DFT results

## CaLa3Se4 (Pm-3m), neutral La-on-Ca antisite, 32-atom cell, from the pure elements
PBEsol results
formation energy E_f: -0.17 eV

## tetragonal In₄AuPd₁₅ (No. 123), neutral In_Pd (site 1 of 6), 40-atom cell, μi = μi(pure element)
r²SCAN+SOC results
remark: doubtful: it includes the strain energy of another functional's geometry
formation energy E_f: -1.55 eV